First-principles data

When diffusion of the interstitial N along the (111) twin boundary in MnP-type NiSi is calculated with DFT-r2SCAN (remark: not checked against measurements), the segregation energy from the same defect in bulk NiSi (negative if bound) is -1.10 eV.